Compound, Symmetry, Functional, Result
Ba₄CaCu₂F₂₈Fe₄, C2, r²SCAN+U, effective hole mass parallel to a 34 m0
Br₆RbSnTm, P312, r²SCAN+rVV10, electron occupation of the 4p subshell per rubidium atom 6.0; occupied Rb 4p band center relative to the valence band maximum -9.88 eV; electron occupation of the 5d subshell per thulium atom 1.7; electron occupation of the 5s subshell per tin atom 2.0; occupied Sn 5s band center relative to the valence band maximum -4.65 eV; electron occupation of the 5p subshell per tin atom 1.4
Mo₂Si₃Ta₂W, Ibam, r2SCAN, minimum Si–Si interatomic distance 2.51 Å; minimum W–W interatomic distance 2.51 Å; shortest Mo–Si bond length 2.58 Å; shortest Ta–Si bond length 2.58 Å
PtS₄Sc₆, Cmcm, r2SCAN, shear modulus μ 56.6 GPa; Young's modulus E 143 GPa; Poisson ratio 0.27; crystal density 4.79 g/cm^3; bulk modulus B 102 GPa; universal anisotropy index A^U 0.28
As₂O₆Sr, P3̄1m, r2SCAN, shortest As–O bond length 1.84 Å; shortest Sr–O bond length 2.52 Å
ZrAuZn, P-62m, r2SCAN, N(E_F) with SOC 0.32 per eV per atom
C₁₇H₂₃Cl₂N₃O₂Zn, P1, r²SCAN+rVV10, m_e* 6.50 m0
In₅MgSn₄, P4/mmm, r2SCAN, heat of formation 0.09 eV/atom
Mg₂NiO₆W, R3, r²SCAN+U, average QTAIM charge of Mg 1.76 e; average QTAIM charge of Ni 1.37 e; average QTAIM charge of W 3.20 e; average QTAIM charge of O -1.35 e
LaSiY, I4/mmm, r2SCAN, stiffness coefficient c11 100 GPa; stiffness coefficient c12 33.1 GPa; stiffness coefficient c13 32.0 GPa; stiffness coefficient c33 127 GPa; stiffness coefficient c44 28.8 GPa; stiffness coefficient c66 48.8 GPa
Nb₂Te₆Zr, C2/m, r²SCAN+rVV10, heat of formation -0.66 eV/atom
AuBa₆Sr₂, Fm3̄m, r2SCAN, stiffness coefficient c11 13.0 GPa; stiffness coefficient c12 8.4 GPa; stiffness coefficient c44 7.8 GPa